Calculated properties

Task: estimate the r²SCAN+rVV10 result for a surface N atom (bonded to 4 Ga; 0.9 Å below the surface's top heavy atom; one of 6 alike) of bare GaN(10-10).
Answer: shortest bond length N-Ga 1.90 Å and longest bond length N-Ga 2.01 Å